Simulation summary

## TaFeNi2 (space group I4/mmm, no. 139)
r2SCAN results
density ρ: 11.88 g/cc
average nearest-neighbor distance ⟨dNN⟩: 2.575 Å
average distance between Fe and its 12 nearest neighbours: 2.596 Å

## Zn7S2Se2Te3 (space group C2/m)
r2SCAN results
density ρ: 6.173 g/cc
average nearest-neighbor distance ⟨dNN⟩: 2.576 Å
lattice constant a: 17.30 Å
unit cell dimension b: 3.744 Å
lattice parameter c: 9.623 Å
β (conventional cell): 113.5 degrees

## Re2MoS5Te (space group Cm)
r2SCAN+D3(BJ) results
density ρ: 7.286 g/cc
average nearest-neighbor distance ⟨dNN⟩: 2.406 Å
lattice constant a: 5.513 Å
unit cell dimension b: 9.810 Å
lattice parameter c: 6.607 Å
β (conventional cell): 105.3 degrees

## Na2MgI4 (space group I4/mmm)
r2SCAN results
density ρ: 3.542 g/cc
average nearest-neighbor distance ⟨dNN⟩: 2.920 Å
lattice constant a: 5.825 Å
lattice parameter c: 15.97 Å
Na-site bond length averaged over the 9 nearest neighbours: 3.794 Å